Simulation summary

According to r2SCAN+rVV10, As-doped wurtzite Al0.67Sc0.33N (8.33% anion substitution) (cell and ions relaxed to zero stress, single Al32Sc16N44As4 SQS cell) has a mean Born effective charge of Al (perpendicular to c) of 2.68 e, a mean Born effective charge of Al (along c) of 2.69 e, a mean Born effective charge of Sc (perpendicular to c) of 3.07 e, a mean Born effective charge of Sc (along c) of 3.50 e, a mean Born effective charge of N (perpendicular to c) of -2.88 e and a mean Born effective charge of N (along c) of -2.97 e.